According to vdW-DF2, ClF3 adsorbed on bare Pd(111) (coverage 0.95 per nm², reacted: split into Cl (on Pd) and 3 × F (on Pd), 3 Cl-F bonds opened) (remark: the same calculation in r2SCAN+rVV10 missed its lab check) has a reactive adsorption energy relative to the gas-phase molecule (negative = exothermic) of -6.17 eV. At the RPBE-D3//r2SCAN+rVV10 level, HBr on zinc-blende ZnS(110) with one H2S per top Zn, two thirds molecular and one third as SH + H (coverage 0.82 per nm², reacted: split into Br (on Zn) and H (on S), 1 Br-H bond opened) (remark: not checked against measurements; other products may be lower) shows a reactive adsorption energy relative to the gas-phase molecule (negative = exothermic) of -0.62 eV. At the r2SCAN+rVV10 level, Hf(NEtMe)4 adsorbed on hydroxylated rutile SnO2(110), with 4.7 terminal OH and 4.7 bridging OH per nm² (coverage 0.58 per nm², reacted: HfC12H33N4 (with H from the surface, on O)) (remark: not checked against measurements; depends on the slab's thickness; other products may be lower) shows a reactive adsorption energy relative to the gas-phase molecule (negative = exothermic) of -2.27 eV. According to r2SCAN+rVV10, PCl3 precursor or reactant on an unpassivated cubic TaN (100) surface, distorted (coverage 0.65 per nm², reacted: split into P (on N and Ta) and 3 × Cl (on Ta), 3 P-Cl bonds opened) (remark: this method missed its lab check; the thin slab distorts; the surface is metastable, as it has a lower form) has a reactive adsorption energy relative to the gas-phase molecule (negative = exothermic) of -7.29 eV. According to rev-vdW-DF2//r2SCAN+rVV10, F2 on the unpassivated (10-10) face of wurtzite ZnO (coverage 0.75 per nm², reacted: split into 2 × F (on Zn), 1 F-F bond opened) (remark: not checked against measurements; the gap nearly closes, so it's sensitive to the cell and method) has a reactive adsorption energy relative to the gas-phase molecule (negative = exothermic) of -3.65 eV. At the RPBE-D3//r2SCAN+rVV10 level, SiMe3Cl adsorbed on hydroxylated monoclinic ZrO2(-111), with 2.3 terminal OH, 2.3 bridging OH and 2.3 H2O per nm² (coverage 0.75 per nm², reacted: split into SiC3H9 (on O) and Cl (on Zr), 1 Si-Cl bond opened) (remark: not checked against measurements; other products may be lower) shows a reactive adsorption energy relative to the gas-phase molecule (negative = exothermic) of -1.18 eV. According to RPBE-D3//r2SCAN+rVV10, F2 on the hydroxylated (111) surface of cubic bixbyite In2O3, 3.4 bridging OH nm⁻² (coverage 0.56 per nm², reacted: split into 2 × F (on In), 1 F-F bond opened) (remark: not checked against measurements; other products may be lower) has a reactive adsorption energy relative to the gas-phase molecule (negative = exothermic) of -3.09 eV. According to rev-vdW-DF2//r2SCAN+rVV10, hexafluoroacetylacetone (enol) adsorbed on bare β-Si3N4(0001) (coverage 0.67 per nm², reacted: split into C5HO2F6 (on N and Si) and H (on N), 1 O-H bond opened) (remark: not checked against measurements; the surface is metastable, as it has a lower form; other products may be lower) has a reactive adsorption energy relative to the gas-phase molecule (negative = exothermic) of -7.31 eV. At the ωB97M-V//r2SCAN+rVV10 level, ClF3 on GaN(0001) terminated by a 3:1 mix of NH2 and NH3 on the top Ga atoms (coverage 0.95 per nm², reacted: split into F2Cl (unbound) and F (on N), 1 Cl-F bond opened) (remark: not checked against measurements; the slab has an unscreened polarization field; other products may be lower) shows a reactive adsorption energy relative to the gas-phase molecule (negative = exothermic) of -2.33 eV. According to vdW-DF2, EtSH adsorbed on bare tetragonal W2N(001), of the β-Mo2N type (coverage 0.68 per nm², reacted: split into C2H5S (on W) and H (on W), 1 S-H bond opened) (remark: the same calculation in r2SCAN+rVV10 missed its lab check; the surface is metastable, as it has a lower form; other products may be lower) has a reactive adsorption energy relative to the gas-phase molecule (negative = exothermic) of -2.41 eV. At the RPBE-D3//r2SCAN+rVV10 level, Ta(NMe2)5 adsorbed on Ge(100)-(2×1), with one OH and one H on each dimer, and every OH on the same side of the row (coverage 0.78 per nm², reacted: split into TaC8H25N4O (with OH from the surface, unbound) and C2H6N (on Ge), 1 Ta-N bond opened) (remark: not checked against measurements; other products may be lower) shows a reactive adsorption energy relative to the gas-phase molecule (negative = exothermic) of -1.07 eV. According to HSE06-D3//r2SCAN+rVV10, GeH4 on the fluorinated rutile TiO2(110) surface carrying 5.2 terminal and 5.2 bridging F atoms per nm² (coverage 0.87 per nm², reacted: split into GeH2F2 (with F2 from the surface, unbound) and H2 (unbound), 2 Ge-H bonds opened and 1 H-H bond formed) (remark: not checked against measurements; electrons probably enter the slab's conduction band, so it's sensitive to the cell and method; depends on the slab's thickness; the surface is metastable, as it has a lower form; other products may be lower) has a reactive adsorption energy relative to the gas-phase molecule (negative = exothermic) of -0.62 eV. According to rev-vdW-DF2//r2SCAN+rVV10, SiH3(NMe2) adsorbed on α-cristobalite SiO2(101) with 4.9 OCH3 per nm² (coverage 0.61 per nm², reacted: split into SiH3 (on O) and C3H9N (with CH3 from the surface, unbound), 1 Si-N bond opened) (remark: not checked against measurements; other products may be lower) has a reactive adsorption energy relative to the gas-phase molecule (negative = exothermic) of -1.53 eV. At the rev-vdW-DF2//r2SCAN+rVV10 level, HBr adsorbate on MgO(111) hydroxylated to 13.1 bridging OH per nm² (coverage 1.09 per nm², reacted: split into Br (unbound) and H (on O), 1 Br-H bond opened) (remark: not checked against measurements; other products may be lower) shows a reactive adsorption energy relative to the gas-phase molecule (negative = exothermic) of -1.19 eV. At the HSE06-D3//r2SCAN+rVV10 level, HBr adsorbed on bare tetragonal SrTiO3(001), TiO2-ended (coverage 0.83 per nm², reacted: split into Br (on Ti) and H (on O), 1 Br-H bond opened) (remark: not checked against measurements; the real surface's reconstruction is left out; other products may be lower) shows a reactive adsorption energy relative to the gas-phase molecule (negative = exothermic) of -2.11 eV. According to r2SCAN+rVV10, InMe3 adsorbed on bare IrO2(110) (coverage 0.83 per nm², reacted: split into InCH3 (on Ir and O), CH3 (on O) and CH3 (on Ir), 2 In-C bonds opened) (remark: this method missed its lab check; distant slab atoms move, so it may depend on the cell's size; the thin slab distorts) has a reactive adsorption energy relative to the gas-phase molecule (negative = exothermic) of -5.34 eV. According to RPBE-D3//r2SCAN+rVV10, HfCp(NMe2)3 adsorbed on hydroxylated monoclinic HfO2(001), with 7.6 bridging OH per nm² (coverage 0.95 per nm², reacted: HfC11H24N3 (with H from the surface, on Hf and O)) (remark: not checked against measurements; other products may be lower) has a reactive adsorption energy relative to the gas-phase molecule (negative = exothermic) of -1.43 eV. At the rev-vdW-DF2//r2SCAN+rVV10 level, aniline adsorbed on hydroxylated α-Al2O3(0001), with 5.1 terminal OH and 5.1 bridging OH per nm² (coverage 0.73 per nm², reacted: C6H8N (with H from the surface, unbound)) (remark: not checked against measurements; other products may be lower) shows a reactive adsorption energy relative to the gas-phase molecule (negative = exothermic) of -1.69 eV. At the r2SCAN+rVV10 level, F2/Al(111), clean surface (coverage 0.91 per nm², reacted: split into 2 × F (on Al), 1 F-F bond opened) (remark: this method missed its lab check) shows a reactive adsorption energy relative to the gas-phase molecule (negative = exothermic) of -8.49 eV. At the HSE06-D3//r2SCAN+rVV10 level, SiMe3Cl adsorbed on bare diamond(100), with symmetric dimers (2×1) (coverage 0.99 per nm², reacted: split into SiC2H6Cl (on C) and CH3 (on C), 1 Si-C bond opened) (remark: the same calculation in r2SCAN+rVV10 missed its lab check; other products may be lower) shows a reactive adsorption energy relative to the gas-phase molecule (negative = exothermic) of -3.38 eV. At the HSE06-D3//r2SCAN+rVV10 level, adsorbed SiH2I2 on clean In0.5Ga0.5As(110) (coverage 0.69 per nm², reacted: split into SiH2I (on As) and I (on In), 1 I-Si bond opened) (remark: the same calculation in r2SCAN+rVV10 missed its lab check; the alloy is an ordered stand-in; other products may be lower) shows a reactive adsorption energy relative to the gas-phase molecule (negative = exothermic) of -2.23 eV. According to vdW-DF2, ethanethiol adsorbed on clean Nb(110) (coverage 0.81 per nm², reacted: split into C2H5S (on Nb) and H (on Nb), 1 S-H bond opened) (remark: the same calculation in r2SCAN+rVV10 missed its lab check; other products may be lower) has a reactive adsorption energy relative to the gas-phase molecule (negative = exothermic) of -3.16 eV. At the rev-vdW-DF2//r2SCAN+rVV10 level, ZrCl4 adsorbed on Si(111), with one F on each top Si atom (coverage 0.87 per nm², reacted: split into ZrFCl3 (with F from the surface, on F) and Cl (on Si), 1 Zr-Cl bond opened) (remark: not checked against measurements; an idealized termination; other products may be lower) shows a reactive adsorption energy relative to the gas-phase molecule (negative = exothermic) of -0.37 eV. According to r2SCAN+rVV10, HBr on a (2×2)-O overlayer at fcc hollows on Pt(111), θ_O = 1/4 ML (coverage 0.94 per nm², reacted: split into Br (on Pt) and H (on O), 1 Br-H bond opened) (remark: not checked against measurements; other products may be lower) has a reactive adsorption energy relative to the gas-phase molecule (negative = exothermic) of -1.32 eV.